Computed values

- Si (silicon), antimony–carbon defect pair (Sb_{Si}–C_{i}), in the q = -1 charge state: DFT (r2SCAN) (remark: such values missed their lab check; one k-point can split like atoms by about 0.3 eV; the frozen core may make Si's shifts 10 to 20% too large) initial-state Si 2p binding-energy shift from the perfect crystal (one atom 1.4 Å from the defect's centre) -0.15 eV, initial-state Si 2p binding-energy shift from the perfect crystal (one atom 1.6 Å from the defect's centre) -0.79 eV, initial-state Si 2p binding-energy shift from the perfect crystal (mean over 2 atoms 3.1 Å from the defect's centre) -0.40 eV, initial-state Si 2p binding-energy shift from the perfect crystal (one atom 3.3 Å from the defect's centre) -0.56 eV, initial-state Si 2p binding-energy shift from the perfect crystal (one atom 3.4 Å from the defect's centre) -0.56 eV, initial-state Si 2p binding-energy shift from the perfect crystal (one atom 3.6 Å from the defect's centre, the lower in value of 2 sorts there) -0.39 eV